First-principles data

Q: What does r2SCAN+rVV10 shifted to the HSE06 gap give for Ag1 O3 Te1 Tl1 (Iba2)?
A: The direct absorption onset at α = 1 μm⁻¹ is 3.36 eV, the calculated blueshift of the absorption onset from the bandgap is 0.08 eV, the direct absorption onset at α = 10 μm⁻¹ is 3.64 eV, the direct absorption coefficient at 589 nm is 0.00 per μm and the η_max of an ideal 0.5 μm thick solar cell (direct transitions only) is 1.9 %.

Task: estimate the r2SCAN+rVV10 shifted to the HSE06 gap result for Ca1 Cd1 Cs2 I6 (P-3m1).
Answer: direct absorption onset at α = 1 μm⁻¹ 3.46 eV, calculated blueshift of the absorption onset from the bandgap 0.23 eV, direct absorption onset at α = 10 μm⁻¹ 4.31 eV, direct absorption coefficient at 589 nm 0.00 per μm and η_max of an ideal 0.5 μm thick solar cell (direct transitions only) 1.4 %

Q: What does r2SCAN shifted to the HSE06 gap give for Na2 O8 P1 Tb1 W1 (Ibca) (remark: 4f levels left out)?
A: The direct absorption onset at α = 1 μm⁻¹ is 6.51 eV, the calculated blueshift of the absorption onset from the bandgap is 0.06 eV, the direct absorption onset at α = 10 μm⁻¹ is 6.75 eV, the direct absorption coefficient at 589 nm is 0.00 per μm and the η_max of an ideal 0.5 μm thick solar cell (direct transitions only) is 0.0 %.

Q: What does r2SCAN shifted to the HSE06 gap + SOC give for Bi1 Cl6 Fr1 Pb1 (P312)?
A: The direct absorption onset at α = 1 μm⁻¹ is 3.66 eV, the calculated blueshift of the absorption onset from the bandgap is 0.11 eV, the direct absorption onset at α = 10 μm⁻¹ is 3.83 eV, the direct absorption coefficient at 589 nm is 0.00 per μm and the η_max of an ideal 0.5 μm thick solar cell (direct transitions only) is 0.7 %.

Q: What does r2SCAN shifted to the HSE06 gap give for F5 Pb1 Y1 (C2/c)?
A: The direct absorption onset at α = 1 μm⁻¹ is 6.77 eV, the calculated blueshift of the absorption onset from the bandgap is 0.21 eV, the direct absorption onset at α = 10 μm⁻¹ is 6.98 eV, the direct absorption coefficient at 589 nm is 0.00 per μm and the η_max of an ideal 0.5 μm thick solar cell (direct transitions only) is 0.0 %.

Task: estimate the r2SCAN shifted to the HSE06 gap result for Cs1 F6 La1 Tl2 (R3).
Answer: direct absorption onset at α = 1 μm⁻¹ 5.82 eV, calculated blueshift of the absorption onset from the bandgap 0.35 eV, direct absorption onset at α = 10 μm⁻¹ 5.93 eV, direct absorption coefficient at 589 nm 0.00 per μm and η_max of an ideal 0.5 μm thick solar cell (direct transitions only) 0.0 %

Task: estimate the r2SCAN+rVV10 shifted to the HSE06 gap result for Cl2 I2 Mg1 Rb2 (I4/mmm).
Answer: direct absorption onset at α = 1 μm⁻¹ 4.85 eV, calculated blueshift of the absorption onset from the bandgap 0.20 eV, direct absorption onset at α = 10 μm⁻¹ 6.07 eV, direct absorption coefficient at 589 nm 0.00 per μm and η_max of an ideal 0.5 μm thick solar cell (direct transitions only) 0.0 %

Q: What does r2SCAN+U shifted to the HSE06 gap give for Mg2 Ni1 O6 W1 (P21/c)?
A: The direct absorption onset at α = 1 μm⁻¹ is 4.03 eV, the calculated blueshift of the absorption onset from the bandgap is 0.08 eV, the direct absorption onset at α = 10 μm⁻¹ is 4.29 eV, the direct absorption coefficient at 589 nm is 0.00 per μm and the η_max of an ideal 0.5 μm thick solar cell (direct transitions only) is 0.0 %.

Q: What does r2SCAN+rVV10 shifted to the HSE06 gap give for Br4 K1 Li1 Na2 (Cmcm)?
A: The direct absorption onset at α = 1 μm⁻¹ is 5.59 eV, the calculated blueshift of the absorption onset from the bandgap is 0.09 eV, the direct absorption onset at α = 10 μm⁻¹ is 6.39 eV, the direct absorption coefficient at 589 nm is 0.00 per μm and the η_max of an ideal 0.5 μm thick solar cell (direct transitions only) is 0.0 %.

Q: What does r2SCAN+U+rVV10 shifted to the HSE06 gap give for Cl6 Co1 Rb1 Sb1 (P312)?
A: The direct absorption onset at α = 1 μm⁻¹ is 3.47 eV, the calculated blueshift of the absorption onset from the bandgap is 0.01 eV, the direct absorption onset at α = 10 μm⁻¹ is 3.49 eV, the direct absorption coefficient at 589 nm is 0.00 per μm and the η_max of an ideal 0.5 μm thick solar cell (direct transitions only) is 1.0 %.

Q: What does r2SCAN+U shifted to the HSE06 gap give for Ni1 O6 Pt1 Y2 (P21/c)?
A: The direct absorption onset at α = 1 μm⁻¹ is 3.84 eV, the calculated blueshift of the absorption onset from the bandgap is 0.35 eV, the direct absorption onset at α = 10 μm⁻¹ is 4.23 eV, the direct absorption coefficient at 589 nm is 0.00 per μm and the η_max of an ideal 0.5 μm thick solar cell (direct transitions only) is 0.2 %.

Q: What does r2SCAN shifted to the HSE06 gap give for La3 O7 Sb1 (Cmcm)?
A: The direct absorption onset at α = 1 μm⁻¹ is 5.13 eV, the calculated blueshift of the absorption onset from the bandgap is 0.60 eV, the direct absorption onset at α = 10 μm⁻¹ is 5.57 eV, the direct absorption coefficient at 589 nm is 0.00 per μm and the η_max of an ideal 0.5 μm thick solar cell (direct transitions only) is 0.0 %.

Q: What does r2SCAN+rVV10 shifted to the HSE06 gap give for Sb(HF2)F4 (C2/m)?
A: The direct absorption onset at α = 1 μm⁻¹ is 7.41 eV, the calculated blueshift of the absorption onset from the bandgap is 0.62 eV, the direct absorption onset at α = 10 μm⁻¹ is 7.85 eV, the direct absorption coefficient at 589 nm is 0.00 per μm and the η_max of an ideal 0.5 μm thick solar cell (direct transitions only) is 0.0 %.

Task: estimate the r2SCAN+rVV10 shifted to the HSE06 gap result for Al2 Br1 Cl1 Se2 (Cm).
Answer: direct absorption onset at α = 1 μm⁻¹ 4.61 eV, calculated blueshift of the absorption onset from the bandgap 0.50 eV, direct absorption onset at α = 10 μm⁻¹ 5.25 eV, direct absorption coefficient at 589 nm 0.00 per μm and η_max of an ideal 0.5 μm thick solar cell (direct transitions only) 0.0 %

Task: estimate the r2SCAN shifted to the HSE06 gap result for Ca1 Mo1 O6 Sr2 (C2/m).
Answer: direct absorption onset at α = 1 μm⁻¹ 4.00 eV, calculated blueshift of the absorption onset from the bandgap 0.32 eV, direct absorption onset at α = 10 μm⁻¹ 4.15 eV, direct absorption coefficient at 589 nm 0.00 per μm and η_max of an ideal 0.5 μm thick solar cell (direct transitions only) 0.1 %

Task: estimate the r2SCAN shifted to the HSE06 gap result for Ca1 Ga4 O7 (C2/c).
Answer: direct absorption onset at α = 1 μm⁻¹ 4.63 eV, calculated blueshift of the absorption onset from the bandgap 0.15 eV, direct absorption onset at α = 10 μm⁻¹ 5.53 eV, direct absorption coefficient at 589 nm 0.00 per μm and η_max of an ideal 0.5 μm thick solar cell (direct transitions only) 0.0 %

Task: estimate the r2SCAN+U shifted to the HSE06 gap result for F4 Li1 Mn1 (I41md).
Answer: direct absorption onset at α = 1 μm⁻¹ 4.01 eV, calculated blueshift of the absorption onset from the bandgap 0.13 eV, direct absorption onset at α = 10 μm⁻¹ 4.09 eV, direct absorption coefficient at 589 nm 0.00 per μm and η_max of an ideal 0.5 μm thick solar cell (direct transitions only) 0.0 %

Task: estimate the r2SCAN shifted to the HSE06 gap result for Ac1 Cl2 Na1 O1 (P4/nmm).
Answer: direct absorption onset at α = 1 μm⁻¹ 6.23 eV, calculated blueshift of the absorption onset from the bandgap 0.35 eV, direct absorption onset at α = 10 μm⁻¹ 7.18 eV, direct absorption coefficient at 589 nm 0.00 per μm and η_max of an ideal 0.5 μm thick solar cell (direct transitions only) 0.0 %

Q: What does r2SCAN+U shifted to the HSE06 gap give for LiTl2V3F12 (R-3m)?
A: The direct absorption onset at α = 1 μm⁻¹ is 3.48 eV, the calculated blueshift of the absorption onset from the bandgap is 0.38 eV, the direct absorption onset at α = 10 μm⁻¹ is 6.79 eV, the direct absorption coefficient at 589 nm is 0.00 per μm and the η_max of an ideal 0.5 μm thick solar cell (direct transitions only) is 1.0 %.

Task: estimate the r2SCAN+rVV10 shifted to the HSE06 gap result for alpha-beryllium chloride.
Answer: direct absorption onset at α = 1 μm⁻¹ 8.30 eV, calculated blueshift of the absorption onset from the bandgap 0.45 eV, direct absorption onset at α = 10 μm⁻¹ 8.69 eV, direct absorption coefficient at 589 nm 0.00 per μm and η_max of an ideal 0.5 μm thick solar cell (direct transitions only) 0.0 %

Task: estimate the r2SCAN+rVV10 shifted to the HSE06 gap result for Br2 S2 Th1 (P-1).
Answer: direct absorption onset at α = 1 μm⁻¹ 3.35 eV, calculated blueshift of the absorption onset from the bandgap 0.20 eV, direct absorption onset at α = 10 μm⁻¹ 4.22 eV, direct absorption coefficient at 589 nm 0.00 per μm and η_max of an ideal 0.5 μm thick solar cell (direct transitions only) 1.1 %

Task: estimate the r2SCAN shifted to the HSE06 gap result for zinc metasilicate (Pbca).
Answer: direct absorption onset at α = 1 μm⁻¹ 6.14 eV, calculated blueshift of the absorption onset from the bandgap 0.61 eV, direct absorption onset at α = 10 μm⁻¹ 7.18 eV, direct absorption coefficient at 589 nm 0.00 per μm and η_max of an ideal 0.5 μm thick solar cell (direct transitions only) 0.0 %

Task: estimate the r2SCAN+U shifted to the HSE06 gap result for Mn1 O12 P3 Ti1 Zn1 (Cc).
Answer: direct absorption onset at α = 1 μm⁻¹ 2.87 eV, calculated blueshift of the absorption onset from the bandgap 0.07 eV, direct absorption onset at α = 10 μm⁻¹ 3.24 eV, direct absorption coefficient at 589 nm 0.00 per μm and η_max of an ideal 0.5 μm thick solar cell (direct transitions only) 5.5 %

Q: What does r2SCAN shifted to the HSE06 gap give for Ba1 Nb4 O11 (P6322)?
A: The direct absorption onset at α = 1 μm⁻¹ is 4.30 eV, the calculated blueshift of the absorption onset from the bandgap is 0.17 eV, the direct absorption onset at α = 10 μm⁻¹ is 4.45 eV, the direct absorption coefficient at 589 nm is 0.00 per μm and the η_max of an ideal 0.5 μm thick solar cell (direct transitions only) is 0.0 %.